With GGA-PBEsol, we obtain for CsKPdI4 in Pmmm a transverse speed of sound in a polycrystal of 1.068 km/s and an elastic Debye temperature of 99.65 K.
Calculations on trigonal FeMo3Al2 in P3m1, #156 with EAM (force field) (remark: not the ground state) yield a transverse speed of sound in a polycrystal of 2.634 km/s and an elastic Debye temperature of 350.7 K.
With GGA-PBEsol, we obtain for tetragonal TiSn5In2O2 in I4/mmm, #139 a transverse speed of sound in a polycrystal of 1.125 km/s and an elastic Debye temperature of 135.1 K.
With GGA-PBEsol, we obtain for monoclinic K2AcAlSe4 in P2/m, #10 a transverse speed of sound in a polycrystal of 2.046 km/s and an elastic Debye temperature of 221.1 K.
With PET-OMat-S+D3(BJ) (machine-learned potential), we obtain for triclinic Be2Al2Si2P5N in P1, #1 a transverse speed of sound in a polycrystal of 4.875 km/s and an elastic Debye temperature of 644.5 K.
Calculations on rhombohedral Zr2VAl3 in R-3m, #166 with HSE06 hybrid DFT yield a transverse speed of sound in a polycrystal of 4.449 km/s and an elastic Debye temperature of 558.1 K.
With GGA-PBEsol, we obtain for orthorhombic Na3Ba2CaP2Bi in Amm2, #38 a transverse speed of sound in a polycrystal of 2.360 km/s and an elastic Debye temperature of 255.7 K.
Calculations on orthorhombic Mg3Y6Cu2Ni in Cmmm, #65 with MACE-MPA-0 (machine-learned potential) yield a transverse speed of sound in a polycrystal of 2.317 km/s and an elastic Debye temperature of 266.8 K.
With PET-OMat-S (machine-learned potential), we obtain for TaVNi6 in Cmmm a transverse speed of sound in a polycrystal of 2.955 km/s and an elastic Debye temperature of 432.8 K.
With r2SCAN meta-GGA, we obtain for Ru2Co2Ni in P2/m (remark: doubtful) a transverse speed of sound in a polycrystal of 3.309 km/s and an elastic Debye temperature of 478.8 K.
Calculations on orthorhombic BeZnTe2 in Pmn2_1, #31 with GGA-PBEsol yield a transverse speed of sound in a polycrystal of 2.376 km/s and an elastic Debye temperature of 269.6 K.
With HSE06 hybrid DFT, we obtain for orthorhombic Ru3Zn in Pmmm, #47 a transverse speed of sound in a polycrystal of 3.386 km/s and an elastic Debye temperature of 474.3 K.
Calculations on triclinic Ni10SiGe in P-1, #2 with SevenNet-l3i5 (machine-learned potential) yield a transverse speed of sound in a polycrystal of 2.671 km/s and an elastic Debye temperature of 402.9 K.
With GGA-PBEsol, we obtain for orthorhombic SnGe2SiO8 in Immm, #71 a transverse speed of sound in a polycrystal of 4.421 km/s and an elastic Debye temperature of 686.7 K.
Calculations on monoclinic In6N2AsPSb2 in Cm, #8 with PET-OMAD-S (machine-learned potential) yield a transverse speed of sound in a polycrystal of 1.679 km/s and an elastic Debye temperature of 193.1 K.
Calculations on Sc3TlIn2Te6 in C2/m with HSE06 hybrid DFT yield a transverse speed of sound in a polycrystal of 1.922 km/s and an elastic Debye temperature of 201.3 K.
Calculations on monoclinic BaAlSiN3 in P2_1, #4 with GGA-PBEsol yield a transverse speed of sound in a polycrystal of 4.498 km/s and an elastic Debye temperature of 636.9 K.
With HSE06 hybrid DFT, we obtain for orthorhombic ScNiRh2B2 in Cccm, #66 a transverse speed of sound in a polycrystal of 3.995 km/s and an elastic Debye temperature of 582.5 K.
With GGA-PBEsol, we obtain for tetragonal InGaB2N4 in I-42m, #121 a transverse speed of sound in a polycrystal of 4.832 km/s and an elastic Debye temperature of 764.8 K.
With PET-OMat-S (machine-learned potential), we obtain for Mg3Y6Al2In in Immm a transverse speed of sound in a polycrystal of 2.767 km/s and an elastic Debye temperature of 310.6 K.
With GGA-PBEsol, we obtain for monoclinic AuGeAs2 in C2/m, #12 a transverse speed of sound in a polycrystal of 1.997 km/s and an elastic Debye temperature of 246.8 K.
Calculations on orthorhombic Ca6CuAu2Bi3 in Immm, #71 with GGA-PBEsol yield a transverse speed of sound in a polycrystal of 1.948 km/s and an elastic Debye temperature of 217.4 K.
Calculations on orthorhombic Y2S2Se in Immm, #71 with r2SCAN meta-GGA yield a transverse speed of sound in a polycrystal of 2.699 km/s and an elastic Debye temperature of 296.3 K.
With SevenNet-l3i5+D3(BJ) (machine-learned potential), we obtain for triclinic Ba2CaB2Se5S in P1, #1 a transverse speed of sound in a polycrystal of 1.722 km/s and an elastic Debye temperature of 193.0 K.